bare anatase TiO2(101), ordered monolayer of the carboxylic acid C8H8O2 (R-COOH → RCOO* + H*, R = benzyl, H* on a surface anion), 5.17 molecules per nm², 2 per cell by BEEF-vdW on rev-vdW-DF2 geometries (remark: not checked against measurements) -> per-molecule reaction energy ΔEr (from the uncoated surface and gaseous reactant, ΔEr < 0 favorable) -0.80 eV
ZB GaAs, Si atom occupying an As lattice site paired with a vacancy on the Ga sublattice, M_tot = 0 μ_B at q = 0, M_tot = 1 μ_B at q = -1 by DD-r²SCAN (remark: it has rearranged away from the named sites; the same atoms are lower as another defect; one charge is never the lowest (negative U)) -> generalized coordinate change ΔQ, charge states 0/-1 11.98 amu^½ Å, largest atom displacement on changing charge state, 0/-1 1.67 Å
Tb-doped polar orthorhombic HfO2 (Pca2₁) with Tb on 6.25% of cation sites and charge-compensating vacancies on 1.56% of O sites, stress-free cell, one SQS of composition Hf30Tb2O63, uniform +P to -P reversal, polar ↔ spacer layers by PBEsol (remark: the same calculation in r2SCAN+rVV10 missed its lab check; another path to the same state is lower; real films switch at far lower fields) -> Ec,int from the path's maximum slope, forward direction 16.3 MV/cm, Ec (intrinsic, max. path slope, backward) 13.7 MV/cm
ZB InP, interstitial Au diffusion, path: the lowest for long-range travel, charge +1 by HSE06 (remark: a rival form or path lies close; the same calculation in r2SCAN missed its lab check) -> lowest principal value of the elastic dipole difference, saddle point minus orientation-averaged ground state (positive = expansive) -2.8 eV, second-largest eigenvalue of the migration dipole tensor P_sad − ⟨Pgs⟩, ground state averaged over its orientations, positive sign for dilation -1.3 eV, ΔP_max, largest principal elastic dipole of the transition state after subtracting the orientation-averaged ground-state dipole (positive for dilatation of the crystal) 1.0 eV
hexagonal Ti5Si3 [P63/mcm], C on Si's site near Si on Ti's site, substituting one 4d Ti atom by PBEsol (remark: not checked against measurements; probably only metastable against splitting into two defects) -> formation energy relative to that of interstitial C next to a vacancy of Ti, vacancy on the 4d Ti site -0.98 eV
an extra W atom in phosphosilicate glass with one P to eight Si, Fermi level at mid-gap by PBEsol on r²SCAN geometries (remark: not checked against measurements; the glass is a bond-switching model; no lower charge was tried) -> lowest-energy charge state 0.00 e
polar orthorhombic (Pca21) HfO2 with Ho on 12.5% of the cation sites and compensating vacancies on 3.12% of the O sites, stress-free, one quasi-random Hf28Ho4O62 cell, uniform polarization reversal through the tetragonal structure by PBEsol (remark: the same calculation in r2SCAN+rVV10 missed its lab check; real films switch at far lower fields) -> Ec,int from the path's maximum slope, forward direction 9.1 MV/cm, Ec (intrinsic, max. path slope, backward) 2.8 MV/cm
hydroxylated wurtzite ZnO(0001) with a bridging OH density of 5.6 × 10¹⁴ cm⁻², surface O atom (bonded to H and Zn, and to Zn of the adsorbate; 0.7 Å above the adsorbate-free surface's top heavy atom) beside the adsorbed product of the step O-ZnEt* + OH → O-Zn(OH)* + Et (earlier: ZnEt2 binds at O-H and loses Et as C2H6), coverage 0.92 × 10¹⁴ cm⁻² by PBEsol ΔSCF on r²SCAN+rVV10 geometries (remark: its lab check passed, but had no case like this; the slab has an unscreened polarization field; the slab's own field lowers the top's lines by roughly 0.2 eV against the substrate's; the product may have lower forms) -> O 1s binding energy (referenced to the vacuum level of the adsorbate-free surface, calibrated to one measured line) 535.21 eV, XPS chemical shift of O 1s from the substrate component 1.68 eV
gas-phase reaction Pt(CH3)2(CO)2 + HCOOH → Pt(HCOO)(CH3)(CO)2 + CH4 by PBE0-D3(BJ)//ωB97X-D3(BJ) (remark: the same calculation in ωB97M-V missed its lab check on activation energies) -> Δ‡H at 298 K (singlet PES, referenced to separated reactants) 101.6 kJ mol⁻¹
monoclinic HfO2 [P21/c], F on O's site next to In on Hf's site, charge -2, on the O site with 3 Hf at 2.04 to 2.14 Å by r2SCAN (remark: such values missed their lab check) -> initial-state O 1s core-level binding energy shift relative to the pristine crystal for an atom 2.5 Å from the defect center -0.66 eV, O 1s binding energy shift from the defect-free crystal in the initial-state approximation, for one atom 2.7 Å from the defect centre (lower value of 2 site types at this distance) -0.73 eV, O 1s BE(defective) − BE(pristine), initial state only, single atom, higher-valued of 2 kinds of site at 2.7 Å from the defect centre -0.29 eV, O 1s binding energy shift from the defect-free crystal in the initial-state approximation, for one atom 2.8 Å from the defect centre (lower value of 2 site types at this distance) -0.48 eV, O 1s BE(defective) − BE(pristine), initial state only, single atom, higher-valued of 2 kinds of site at 2.8 Å from the defect centre -0.30 eV, initial-state O 1s core-level binding energy shift relative to the pristine crystal for an atom 2.9 Å from the defect center -0.65 eV
ZnSnO3 glass, reaction Zn-O + NH3 → Zn-NH2 + H-O of one molecule with one Zn-O bond, at one 1.96 Å bond picked for a low product, with the attacked Zn bonded to 4 O, and the leaving O to 3 Zn and 1 Sn at angles of 98°, 109° and 148° to the bond by PBE0-D3(BJ) on r²SCAN+rVV10 geometries (remark: barely checked against measurements; a learned potential made the glass; other bonds change too; probably about 0.2 eV too low, to judge by coupled cluster on molecules; the search is unsure in glasses with a metal; includes the molecule's move from another atom, where it may react more easily; the attacked bond doesn't fully break) -> reaction barrier measured from the molecule's most stable state beside the bond 1.14 eV
amorphous InGaZnO4 (cooled at 270 K/ps), H atom (neighbours Zn at 1.65 Å (which has 3 O), Ga at 1.80 Å (4 O); nearest O at 2.48 and 2.53 Å) at an O vacancy with one H 4.0 Å away (charge +1; as H on metal; the missing O was bonded to 1 In and 2 Zn; the metals nearest to the vacant site are Zn at 1.8 Å, In at 2.2 Å, Zn at 2.3 Å, In at 2.8 Å and Ga at 3.1 Å) by HSE06 on r²SCAN geometries (remark: such values missed their lab check, which had only other elements; a learned potential made the glass; includes a lasting rearrangement of the glass) -> nuclear quadrupole coupling constant C_Q of ²H 0.072 MHz, ηQ 0.17